Relaxed structures from a DFT study of a free-standing (101) film of 5 cation layers cut from tetragonal (P42/nmc) Hf0.5Zr0.5O2; indexed on a 3.6 × 3.6 × 5.2 Å cell, Hf and Zr in alternate planes, bare

They can include metastable forms, forms that only their symmetry keeps from distorting, and reference structures, such as a clean host or a free molecule. Many lattices were held, and may come from another functional. Learned potentials proposed many of the starting structures, and made any amorphous part.

A film (10 Hf, 40 O and 10 Zr atoms), relaxed in r2SCAN+rVV10:
60
Lattice="7.1594 0 0 3.5797 6.2971 0 0 0 28" pbc="T T F"
O 6.512 5.971 7.01
O 7.002 0.244 7.088
O 9.014 3.49 7.225
O 5.22 3.469 7.625
Zr 1.781 1.082 7.871
Hf 7.252 4.355 7.971
Hf 3.446 4.611 8.015
Zr 5.544 1.415 8.189
O 8.803 5.684 8.686
O 3.5 1.622 8.81
O 7.311 2.3 8.754
O 4.763 5.879 9.148
O 3.009 3.972 9.913
O 6.995 4.52 9.982
O 5.531 1.43 10.291
O 1.683 1.561 10.924
Hf 3.664 2.302 10.918
Zr 8.927 5.514 10.854
Hf 7.13 2.64 11.021
Zr 5.45 5.716 11.116
O 5.235 3.68 11.615
O 3.729 0.268 11.67
O 3.47 5.887 11.813
O 8.337 3.958 12.079
O 6.574 1.972 12.891
O 3.417 2.518 12.956
O 5.507 5.748 13.286
Zr 5.323 3.521 13.821
Hf 7.239 0.317 13.916
O 8.821 5.881 13.899
Hf 3.524 0.652 13.997
Zr 9.023 3.737 14.069
O 1.633 1.711 14.587
O 3.699 4.574 14.628
O 7.041 3.92 14.76
O 4.75 1.964 15.064
O 2.965 0.02 15.874
O 7.012 0.534 15.954
O 9.076 3.741 16.248
Zr 1.721 1.554 16.778
O 5.221 3.895 16.847
Hf 7.225 4.647 16.85
Hf 3.492 4.946 17.01
Zr 5.439 1.723 17.069
O 8.765 6.003 17.536
O 7.266 2.608 17.624
O 3.448 1.963 17.755
O 4.736 6.294 18.051
O 2.968 4.323 18.87
O 6.918 4.861 18.852
O 5.483 1.727 19.225
O 1.591 1.951 19.837
Hf 3.621 2.552 19.765
Hf 7.027 3.106 19.855
Zr 8.84 5.797 19.914
Zr 5.249 6.051 20.024
O 5.133 3.877 20.545
O 3.544 0.604 20.575
O 7.008 0.016 20.763
O 8.194 4.282 20.99
